Simulation summary

With r²SCAN, we obtain for an As₂MnO₂Sr₂Zn₂(105) slab (I4/mmm) a work function Φ of 2.56 eV.
Calculations on the (20-3) surface of Hf2Ni2P3 (C2/m) (no spin) with r²SCAN yield a work function Φ of 3.83 eV.
With r²SCAN, we obtain for a cubic O₃SrV(210) slab a work function Φ of 3.34 eV.
With r²SCAN, we obtain for the (001) surface of Sc2Ti3Ge4 (P21/c) a work function Φ of 3.68 eV.
With r²SCAN, we obtain for the (21-30) surface of BaPd3Au2 (P6/mmm) a work function Φ of 3.59 eV.
Calculations on the (11-20) surface of MgNb2N3 (P63/mcm) with r²SCAN yield a work function Φ of 3.36 eV.
With r²SCAN, we obtain for a BaGaGe(112̄0) slab (P6₃/mmc) a work function Φ of 3.23 eV.
With r²SCAN, we obtain for a Pd₁₃Te₂(2̄11) slab (P1̄) a work function Φ of 4.96 eV.
With r²SCAN, we obtain for a DyFe₂Si₂(001) slab (I4/mmm) a work function Φ of 2.55 eV.
Calculations on the (201) surface of Y3ThBi4 (Cmmm) with r²SCAN yield a work function Φ of 3.52 eV.
Calculations on the (210) surface of HfOs (Pm-3m) with r²SCAN yield a work function Φ of 3.99 eV.
With r²SCAN, we obtain for the (100) surface of Ca2AlO4 (I4/mmm) a work function Φ of 5.15 eV.